Computed values

crystal; case; theory; remark; Δ_rG(25 °C) [kJ mol⁻¹]
aqueous-phase reaction between HF and GaCl2(PH2)(H2O) forming PH3 and GaFCl2(H2O); non-ionized species at 1 mol·L⁻¹ in pure water, solvent not modeled explicitly; DLPNO-CCSD(T)/CBS//B3LYP-D4 plus ωB97M-V/SMD solvation; "checked against only a few measurements; the continuum hydrates HF too weakly"; -40.7